Simulation summary

| Compound | Symmetry | System | Method | Remark | Result |
|---|---|---|---|---|---|
| Cu2O | Pn-3m | Mg on Cu's site, net spin 0 μB at charge +1 and 1 μB at charge 0 | r2SCAN | it has rearranged away from the named sites; depends on the cell's size | mass-weighted structural difference ΔQ = (Σ m_i ΔR_i²)^½ between charge states +1 and 0 1.21 amu^½ Å; largest atomic displacement between the +1 and 0 charge states 0.06 Å |
| GaAlAs2:Cd (P-4m2, [Cd] = 6.8×10²⁰ cm⁻³, 6.25% of Ga sites) | - | ordered alloy, periodic array of neutral dopants, at the undoped r2SCAN lattice, no spin-orbit coupling | TASK on r2SCAN geometries | the same calculation in HSE06 missed its lab check | m*_opt (holes) 0.514 m0; unscreened plasma energy ħω_p 1.36 eV |
| amorphous In-Zn-O with In:Zn = 2:1 | - | O atom (bonded to 2 In and 2 Zn; 2.60 Å from the defect) at interstitial H (charge -1; as a hydroxyl; nearest metals Zn at 2.5 Å, Zn at 2.7 Å, In at 2.7 Å, In at 3.0 Å and In at 3.0 Å) | HSE06 on r2SCAN geometries | such values missed their lab check; a learned potential made the glass; the structure isn't a minimum in HSE06; it may ionize in a larger cell; metals trap two of the electrons, and in HSE06 such forms are almost never as stable as charge +1; includes a lasting rearrangement of the glass | ¹⁷O NMR quadrupolar coupling parameter C_Q -1.90 MHz |
| wurtzite GaN | - | complex of a silicon-on-gallium substitution and a manganese-on-gallium substitution (Si_{Ga}–Mn_{Ga}), in its lowest form at each charge | HSE06 | the pair may not be bound; not checked against measurements | E_f(strained) − E_f(unstrained) for q = +2 at E_F = E_VBM, hydrostatic ΔV/V_0 = -1.5% -90 meV; E_f(strained) − E_f(unstrained) for q = +2 at E_F = E_VBM, hydrostatic ΔV/V_0 = +1.5% 86 meV; strain-induced shift in formation energy under -2% in-plane biaxial strain on (001), q = +2, E_F = E_VBM 21 meV; strain-induced shift in formation energy under +2% in-plane biaxial strain on (001), q = +2, E_F = E_VBM 236 meV; ΔE_form (-1% strain, uniaxial stress ∥ [100], q = +2, E_F at VBM, most stable orientation) 45 meV; ΔE_form (+1% strain, uniaxial stress ∥ [100], q = +2, E_F at VBM, most stable orientation) 26 meV |